Task: estimate the PBEsol on rescaled r2SCAN geometries result for brittle cleavage along a (001) sheet of Hf solutes occupying Mo lattice sites in MoSi₂ [I4/mmm, no. 139] (C11b structure, 2.44 Hf per nm² or 1 per 4 primitive cells of the plane, neutral cell, cut between atomic planes 1.33 Å apart, with Si outermost on both sides) (remark: not checked against measurements).
Answer: relaxed ΔW_sep per Hf atom (bulk-to-surface E_seg, negative if embrittling) -1.37 eV, relative shift of the relaxed separation work from the pure-crystal value -10.2 % and Griffith work of fracture after relaxation (both fracture surfaces together) 4.74 J/m^2